Simulation summary

Y4Hf4N7 (P-3m1) / r2SCAN / net magnetic moment μ 0.00 μB/atom